Simulation summary

- TiO2 [P42/mnm], Cr migration by the interstitial mechanism, rutile, charge +3, unpaired electrons: 3: r2SCAN (remark: By the program's test, r2SCAN's top is a crossing of two electronic states, and not a smooth saddle) migration barrier along [0 0 1] 1.62 eV, 3D migration energy E<sub>m</sub> (upper bound) 1.75 eV
- chalcopyrite CdGeP<sub>2</sub> [No. 122], electron self-trapping: r2SCAN (remark: no self-trapped carrier was found) stabilisation energy of the self-trapped state 0.00 eV